1. L12 Ni3Co in Pm-3m: SevenNet-0 (machine-learned potential) energy of formation 0.0 eV/atom